Simulation summary

Formula  Space group  Case  Functional  Remark  Substitution energy [eV]
Li2Mg  Cmcm  Pb substituting for Mg, 1 in 12  MACE-MPA-0 (machine-learned potential)  -  -1.01
Zr<sub>6</sub>CN<sub>3</sub>  R3, no. 146  O replacing N (site 1 of 3), site fraction 1/9  DFT (PBE)  -  -1.94
SnGeSTe  R3m, no. 160  Sb replacing Sn, site fraction 1/7  revPBE  doubtful: it includes the strain energy of another functional's geometry  1.26
BiSbS2I2  Pmc21  Pb substituting for Bi, 1 in 4  DFT (LDA)  doubtful: it includes the strain energy of another functional's geometry  0.48